DFT results

| Compound | Space group | Method | Bulk modulus B0 [GPa] |
|---|---|---|---|
| WTiGeSi₃ | P4/mmm, no. 123 | PET-OMAD-S (machine-learned potential) | 163 |
| Al8NP7 | P-4m2 | GFN1-xTB (tight binding) | 71 |